Calculated properties

GFN1-xTB (tight binding) gives an arsenic substitutional on selenium (site 2 of 4) in NbW3Se8 (P-6m2) (on 1 of 24 sublattice sites) a density of states within about 0.4 eV of the Fermi energy of 0.476 states/eV per atom.

PBEsol predicts that Mn4N (Pm-3m) has a density of states within about 0.4 eV of the Fermi energy of 0.938 states/eV per atom, a spin polarization P close to the Fermi level of 44.18 % and a maximum site-projected spin moment of 2.980 μ_B. Measurements on it find an ordered moment of 3.8 μB (for Mn, 1a site).

r2SCAN predicts that the (0001) surface of hcp Ru (P63/mmc) (4.3 Å film) has a density of states within about 0.2 eV of the Fermi energy of 1.258 states/eV per atom.

PBEsol gives the (11-20) surface of InAl2N2P (P3m1) (6.9 Å film) an ionisation energy of 5.02 eV.

LDA gives a sheet of Sb4Se3Te3 (Cm) (1 layer) (remark: doubtful) an ionisation energy of 5.52 eV.

PBEsol predicts that KFeCl4 (P21/c) has a calculated width of the largest electronic gap close to EF of 1.174 eV and a calculated E_LUMO − E_HOMO of 1.174 eV.

PBEsol gives a (110)-oriented film of CaAu2Cd (~7 Å thick, outermost Ca replaced by Mg) a work function of 4.37 eV.

PET-OMAD-S+D3(BJ) (machine-learned potential) predicts that an atomically thin sheet of SnSSe (P3m1) (4L) has a cleavage energy Ecl of 0.54 J/m^2.

LDA+U gives ScAlTaVO8 (I-4) a directionally averaged hole effective mass (harmonic mean) of 1.542 m_e.

PBE predicts that the (010) face of ordered Nb0.5Ta0.5Si (Amm2) (slab thickness = 6.5 Å) has a nearest-neighbor distance averaged over all atoms of 2.584 Å, a geometric slab thickness excluding atomic radii of 4.740 Å and a smallest interatomic separation of 2.566 Å.

HSE06 predicts that VCoSi (F-43m) (remark: doubtful: the run may have ended in a false, metastable or unconverged electronic or spin state) has a calculated minimum direct band gap of 1.934 eV.

PBEsol predicts that ordered RbMgBr1.5I1.5 (P-6m2) has a crystallographic density Dx of 3.908 g cm⁻³, a nearest-neighbor distance averaged over all atoms of 2.981 Å, a unit-cell parameter a of 7.842 Å, a c of 6.701 Å and a Rb–neighbour distance averaged over the 12 closest atoms of 3.998 Å.

r2SCAN predicts that a neutral vacant antimony site in ordered AlP0.25As0.5Sb0.25 (Pmm2) (supercell of 32 atoms) (remark: doubtful: the result may have an error that comes from the set-up or the analysis) has a maximum site-projected spin moment of 0.063 μ_B.

PBEsol gives Bi2O2S (I4/mmm) a calculated energy gap of 0.72 eV.

WC gives Sr6CaLa7 (Pm) an E_f of 0.08 eV/atom.

PBEsol predicts that the (111) face of α′-Ag3In (slab thickness = 4.8 Å) has a work function of 4.38 eV.

HSE06@PBE gives the (11-20) face of ordered Cd0.25Zn0.75O (P3m1) (slab thickness = 8.2 Å) an ionisation energy of 7.25 eV.

PBEsol predicts that Cd4Se3S (P-43m) has an average volume per atom of 27.3 Å³/atom.

LDA gives the (11-20) surface of Ba2N (R-3m) (9.8 Å film) a surface energy of 0.65 J/m^2.

PBEsol gives ordered Sn0.5Ge0.25Si0.25O2 (I-4) a calculated width of the largest electronic gap close to EF of 1.593 eV and a calculated E_LUMO − E_HOMO of 1.593 eV.

PBEsol gives ordered Mg0.5Cd0.25Zn0.25S (Pm) a bulk elastic modulus of 63 GPa.

optB88-vdW gives a neutral Te vacancy (site 4 of 4) in WMo3Te8 (Imm2) (24-atom cell, from the pure elements) (remark: doubtful: it includes the strain energy of another functional's geometry) an energy of formation of 2.82 eV.

PBEsol predicts that MgZnF4 (I41md) (remark: doubtful) has a directionally averaged hole effective mass (harmonic mean) of 2.872 m_e.

MACE-MPA-0 (machine-learned potential) gives a gallium substitutional on lithium in Heusler LiAg2In (on 1 of 8 sublattice sites) a substitution energy of 0.93 eV.

PBEsol predicts that the (11-20) face of SnGe2 (P3m1) (film thickness: 4.3 Å, termination: H) has an E_vac − E_CBM of 3.30 eV.

PBE gives a neutral O vacancy in CuO (P42/mmc) (32-atom cell) an average outward breathing displacement of the defect's nearest neighbours of -0.149 Å and a largest host-atom relaxation distance of 0.153 Å.

HSE06@PBE predicts that the (010) surface of SnSi5 (Imm2) (17.8 Å film, hydrogen-capped) has a calculated energy gap of 1.13 eV.

PBE+D3 predicts that the (001) face of theta-Al2O3 (slab thickness = 21.9 Å) has an ionisation energy of 6.57 eV.

PBEsol gives a neutral aluminum antisite on the gallium site (next to 2 N and 2 P) in Ga3Al3NP5 (Cm) (36-atom supercell, referenced to the pure elements) (remark: doubtful: it includes the strain energy of another functional's geometry) an energy of formation of -0.85 eV.

PBE gives a neutral N vacancy (next to 3 In and 3 Y) in YSc2InN4 (R3m) (32-atom cell) an average outward breathing displacement of the defect's nearest neighbours of 0.032 Å and a largest host-atom relaxation distance of 0.057 Å.

r2SCAN+D3(BJ) gives ordered InSe0.5S0.5 (R3m) a unit-cell parameter a of 3.949 Å and a c of 49.63 Å.

PBE gives ordered Hf0.5Zr0.5O2 (I41/a) a unit-cell parameter a of 5.108 Å, a c of 10.52 Å, a crystallographic density Dx of 8.074 g cm⁻³, a nearest-neighbor distance averaged over all atoms of 2.074 Å and a smallest interatomic separation of 2.073 Å.